First-principles data

We ran r2SCAN with a full core hole on an O atom (neighbours Ga at 1.93 Å (which has 5 O), Ga at 1.97 Å (4 O), Zn at 2.05 Å (5 O), In at 2.19 Å (5 O)) in low-density amorphous InGaZnO4 (5.24 g/cm³) (non-defective cell, melt-quench realization 1, spectrum broadened by 1 eV, photon energies calibrated using the experimental ZnO peak) (remark: such values missed their lab check; a learned potential made the glass) and found that its O K-edge onset energy (σ = 0.25 Mb) is 532.43 eV, its O K-edge absorption centroid position in the 528–548 eV window is 538.90 eV, its X-ray absorption peak energy E_p (O K edge, 1st of 2 peaks) is 534.0 eV and its absorption peak position E_peak at the O K edge (peak 2 of 2) is 539.8 eV.

When an O atom (neighbours Ga at 1.83 Å (which has 4 O), Zn at 1.88 Å (4 O), Zn at 1.92 Å (4 O); 3.75 Å from the defect) at an O vacancy (charge +2; the missing O was bonded to 1 Ga and 2 Zn; nearest metals Zn at 2.4 Å, Ga at 2.4 Å, Zn at 3.0 Å, Zn at 3.2 Å and Zn at 3.5 Å) in amorphous GaZnO_x (Ga/Zn = 1/2) (1 eV broadening, energies calibrated against the measured ZnO peak) is calculated with r2SCAN with half a core hole (remark: such values missed their lab check; a learned potential made the glass), the O K-edge onset energy (σ = 0.25 Mb) is 531.99 eV, the O K-edge absorption centroid position in the 528–548 eV window is 539.13 eV, the X-ray absorption peak energy E_p (O K edge, 1st of 3 peaks) is 536.9 eV, the absorption peak position E_peak at the O K edge (peak 2 of 3) is 538.8 eV and the energy position of peak 3 of 3 in the O K-edge absorption spectrum is 544.6 eV.

When an O atom (neighbours In at 2.10 Å (which has 5 O), In at 2.12 Å (5 O), In at 2.30 Å (6 O), In at 2.31 Å (5 O); 2.43 Å from the defect) at an O vacancy (charge 0; the missing O was bonded to 4 In; nearest metals In at 1.9 Å, In at 2.3 Å, In at 2.5 Å, In at 2.7 Å and Zn at 3.1 Å) in amorphous InZnO_x (In/Zn = 5/1) (1 eV broadening, energies calibrated against the measured ZnO peak) is calculated with r2SCAN with half a core hole (remark: such values missed their lab check; a learned potential made the glass; it may ionize in a larger cell), the O K-edge onset energy (σ = 0.25 Mb) is 531.07 eV, the O K-edge absorption centroid position in the 528–548 eV window is 538.10 eV, the X-ray absorption peak energy E_p (O K edge, 1st of 3 peaks) is 533.2 eV, the absorption peak position E_peak at the O K edge (peak 2 of 3) is 535.7 eV and the energy position of peak 3 of 3 in the O K-edge absorption spectrum is 539.3 eV.

We ran r2SCAN with half a core hole on an O atom (neighbours Zn at 1.97 Å (which has 4 O), Zn at 1.97 Å (4 O), In at 2.20 Å (6 O), In at 2.37 Å (6 O)) in amorphous In-Ga-Zn-O (In:Ga:Zn = 1:3:6) (non-defective cell, melt-quench realization 6, spectrum broadened by 1 eV, photon energies calibrated using the experimental ZnO peak) (remark: such values missed their lab check; a learned potential made the glass) and found that its O K-edge onset energy (σ = 0.25 Mb) is 531.79 eV, its O K-edge absorption centroid position in the 528–548 eV window is 538.25 eV, its X-ray absorption peak energy E_p (O K edge, 1st of 2 peaks) is 533.6 eV and its absorption peak position E_peak at the O K edge (peak 2 of 2) is 537.4 eV.